| Compound | Space group | Functional | Result |
|---|---|---|---|
| BiP2O6 | Cmcm | DFT (r2SCAN) | plasma frequency ω_p 1.78 eV; Fermi-surface rms average of v_F 5.94 ×10⁵ m/s; ρ_0λ product 107 ×10⁻¹⁶ Ω m²; lowest free-carrier plasma energy 0.10 eV; plasma frequency along the direction where it is highest 3.08 eV; best-axis ρλ 36.3 ×10⁻¹⁶ Ω m² |
| ordered CaSe₀.₇₅S₀.₂₅ | P4/mmm, No. 123 | r²SCAN+rVV10 | Pugh ratio (K/G) 1.44; longitudinal elastic wave velocity (v_l) 5.50 km s⁻¹; S-wave velocity V_S 3.30 km s⁻¹; average elastic wave velocity v_m 3.65 km s⁻¹; Debye temperature 372 K; minimum lattice thermal conductivity 0.79 W/mK |
| Mo2CrPtN | P4/mmm | DFT (r2SCAN) | magnetization M 0.00 μB/atom |
| MnPt₅Zn₆ | Cmmm, No. 65 | DFT (r2SCAN) | abs(m_spin) on Mn (SOC) 3.90 μB |
| Ta2Ni3Pd4 | C2/m | DFT (r2SCAN) | atomic volume 13.8 Å³/atom |
| ZrPdPtAu | I4̄m2, No. 119 | DFT (r2SCAN) | zirconium 4d occupation number per atom 2.9; zirconium 4d band centre (filled states only, Fermi level at zero) -3.26 eV; palladium 4d occupation number per atom 9.3; palladium 4d band centre (filled states only, Fermi level at zero) -3.33 eV; platinum 5d occupation number per atom 9.0; platinum 5d band centre (filled states only, Fermi level at zero) -3.45 eV |
| Rb₂AgVS₄ | Fddd, No. 70 | r²SCAN+rVV10 shifted to the HSE06 gap | theoretical onset energy in excess of the band gap E_g 0.15 eV; direct-transition absorption onset at α = 10 × 10⁴ cm⁻¹ 2.72 eV; α_dir(589 nm) 0.00 per μm; η_max of an ideal 0.5 μm thick solar cell (direct transitions only) 11.4 % |
| Ba₆AsP₂S | P2₁/c, No. 14 | r²SCAN+rVV10 | main component V_zz of the EFG tensor at S 2.10 ×10²¹ V/m²; asymmetry parameter of the electric field gradient at S 0.57; unsigned quadrupole coupling constant (QCC) of S 3.52 MHz; highest NQR transition frequency for S 1.85 MHz |